Calculated properties

| Formula | Space group | System | measured | Method | Remark | Result |
|---|---|---|---|---|---|---|
| Hf2 S10 V1 Zr2 | #156 | Br-for-S substitution (site 2 of 10), 1 out of 30 | - | r²SCAN+D3(BJ) | - | length of lattice vector a 3.590 Å; lattice parameter c 29.10 Å; average bond length at the dopant site (3 nearest neighbors) 2.805 Å; relative variation of the volume per atom 0.579 % |
| Al3 Pd1 Zr2 | #166 | Nb-for-Zr substitution, 1 out of 8 | - | DFT (r2SCAN) | - | length of lattice vector a 5.322 Å; lattice parameter c 12.57 Å; average bond length at the dopant site (16 nearest neighbors) 3.091 Å; relative variation of the volume per atom -1.260 % |
| Ti2Al2Hf2C5 | R-3m | - | - | DFT (r2SCAN) | - | length of lattice vector a 3.339 Å; lattice parameter c 41.43 Å |
| Hg1 K2 Te2 | #12 | - | - | hybrid DFT (HSE06) | - | length of lattice vector a 7.237 Å; lattice parameter b 7.163 Å; lattice parameter c 9.358 Å; ρ 3.850 g cm⁻³; nearest-neighbor distance averaged over all atoms 3.003 Å; angle β between the conventional lattice vectors a and c 108.3 ° |
| LaIrPdAs2 | P4/nmm | Sn substituting for As (5-fold site), 1 in 16 | - | DFT (r2SCAN) | - | length of lattice vector a 4.442 Å; lattice parameter c 9.854 Å; average bond length at the dopant site (5 nearest neighbors) 2.693 Å; relative variation of the volume per atom 1.024 % |
| Fe1 O6 Pb2 Ta1 | #38 | - | - | DFT (r2SCAN) | not the ground state | length of lattice vector a 8.040 Å; lattice parameter b 5.685 Å; lattice parameter c 5.743 Å |
| Bi1 Mg2 O6 Rh1 | #146 | Ti-for-Rh substitution, 1 out of 4 | - | DFT (r2SCAN) | - | length of lattice vector a 5.270 Å; lattice parameter c 14.10 Å; average bond length at the dopant site (6 nearest neighbors) 1.995 Å; relative variation of the volume per atom 0.319 % |
| In1 La1 Zn1 | #186 | Pb-for-In substitution, 1 out of 8 | - | DFT (r2SCAN) | - | length of lattice vector a 4.784 Å; lattice parameter c 7.843 Å; average bond length at the dopant site (3 nearest neighbors) 2.894 Å; relative variation of the volume per atom 0.405 % |
| Cd1 Mg1 Te6 Zn4 | #156 | - | - | DFT (r2SCAN) | - | length of lattice vector a 4.407 Å; lattice parameter c 21.75 Å |
| Al4 Co1 Ir2 | #166 | - | - | DFT (r2SCAN) | - | length of lattice vector a 4.161 Å; lattice parameter c 19.98 Å |
| Ca1 O4 W1 | #141 | - | Ca1 O4 W1 (I41/a): density 6060 kg/m³ | hybrid DFT (HSE06) | - | length of lattice vector a 7.387 Å; lattice parameter c 6.683 Å; ρ 5.244 g cm⁻³; nearest-neighbor distance averaged over all atoms 1.870 Å; minimum nearest-neighbour distance 1.770 Å |
| Cl1 H1 S1 Zr1 | #160 | - | - | r²SCAN+D3(BJ) | - | length of lattice vector a 3.495 Å; lattice parameter c 19.14 Å |
| Hg1 Se4 Zn3 | #8 | Al-for-Hg substitution (site 2 of 2), 16.7% Al-doped | - | DFT (r2SCAN) | - | length of lattice vector a 13.57 Å; lattice parameter b 4.076 Å; lattice parameter c 14.22 Å; average bond length at the dopant site (4 nearest neighbors) 2.408 Å; relative variation of the volume per atom -0.236 % |
| Br1 Cu1 I3 In1 | #1 | - | - | DFT (r2SCAN) | - | length of lattice vector a 6.200 Å; lattice parameter b 6.340 Å; lattice parameter c 7.289 Å |
| hcp Ni | - | substitutional Mn, 1 out of 36 | - | DFT (r2SCAN) | - | length of lattice vector a 2.453 Å; lattice parameter c 4.064 Å; average bond length at the dopant site (12 nearest neighbors) 2.479 Å; relative variation of the volume per atom 0.610 % |
| Ca3N2 | C2/m | - | Ca3N2 (β, pseudohexagonal): density 2.67 g/cm³ (theoretical density) | hybrid DFT (HSE06) | - | length of lattice vector a 14.94 Å; lattice parameter b 3.772 Å; lattice parameter c 9.298 Å; ρ 2.867 g cm⁻³; nearest-neighbor distance averaged over all atoms 2.380 Å; angle β between the conventional lattice vectors a and c 100.5 ° |
| Pd3 Pt1 Te8 | #12 | - | - | DFT (r2SCAN) | - | length of lattice vector a 10.56 Å; lattice parameter b 8.125 Å; lattice parameter c 8.755 Å |
| Al2 Fe1 Ir2 Pd1 Ti2 | #115 | Ru-for-Ir substitution (8-fold site), 1 out of 8 | - | DFT (r2SCAN) | - | length of lattice vector a 4.239 Å; lattice parameter c 6.201 Å; average bond length at the dopant site (8 nearest neighbors) 2.579 Å; relative variation of the volume per atom -0.464 % |
| Al5 Co4 Pt1 | #123 | - | - | DFT (PBEsol) | - | length of lattice vector a 2.803 Å; lattice parameter c 15.11 Å; ρ 7.916 g cm⁻³; nearest-neighbor distance averaged over all atoms 2.471 Å; minimum nearest-neighbour distance 2.440 Å |
| VCr4Al | F-43m | Fe substituting for Cr, 1 in 16 | - | DFT (r2SCAN) | - | length of lattice vector a 6.662 Å; average bond length at the dopant site (6 nearest neighbors) 2.360 Å; relative variation of the volume per atom -0.605 % |
| Zr2TaWC4 | P2/m | Mo substituting for Ta, 1 in 4 | - | DFT (r2SCAN) | - | length of lattice vector a 5.543 Å; lattice parameter b 3.202 Å; lattice parameter c 5.577 Å; average bond length at the dopant site (6 nearest neighbors) 2.238 Å; relative variation of the volume per atom -0.418 % |
| Cu2InGaS4 | I-42m | Pb substituting for Cu, 1 in 8 | - | DFT (r2SCAN) | - | length of lattice vector a 5.540 Å; lattice parameter c 10.93 Å; average bond length at the dopant site (4 nearest neighbors) 2.760 Å; relative variation of the volume per atom 5.718 % |
| D022 VAl3 | I4/mmm | Zr substituting for Al (site 2 of 2), 6.67% Zr | - | DFT (r2SCAN) | - | length of lattice vector a 3.801 Å; lattice parameter c 8.334 Å; average bond length at the dopant site (12 nearest neighbors) 2.816 Å; relative variation of the volume per atom 4.198 % |
| Cu3 Se2 Te2 V1 | #35 | - | - | DFT (r2SCAN) | - | length of lattice vector a 8.005 Å; lattice parameter b 8.269 Å; lattice parameter c 5.733 Å |